Simulation summary

Cu_In-H complex near the amorphous Al2O3/bixbyite In2O3(001) interface, in the bixbyite In2O3 region, d = 3.7 Å from interface 1
functional: DFT (r2SCAN)
remark: one site in one model; not checked against measurements
binding energy (positive if bound) relative to interstitial H 7.3 Å into the bixbyite In2O3 (Fermi level at the VBM of bixbyite In2O3): 0.49 eV
binding energy (positive if bound) relative to interstitial H 7.3 Å into the bixbyite In2O3 (Fermi level at mid-gap of bixbyite In2O3): 0.53 eV
binding energy (positive if bound) relative to interstitial H 7.3 Å into the bixbyite In2O3 (Fermi level at the CBM of bixbyite In2O3): 1.04 eV